When the reaction WF5* + H2 → WHF4* + HF on amorphous HfO2 with an OH density of 6.7 per nm², holding the product of O-H* + WF6 → O-WF5* + HF (1.19 nm² cell) is calculated with r2SCAN+rVV10 (remark: one patch of a glass that a learned potential made; the precursor's own reaction is doubtful), the length of the new W-H bond in the product is 1.69 Å.

We ran r2SCAN+rVV10 on the reaction C4H11O3Si* + H2 → Si(nBu)(OH)3 + H* at a full inhibitor layer of butyltrihydroxysilane (bound by Si(nBu)(OH)3 → SiC4H11O3* + ½ H2; 5.4 per nm²) on bare W(110) (1.48 nm² cell) and found that its zero-point correction to the transition-state energy (relative to the separated reactants) is 0.11 eV.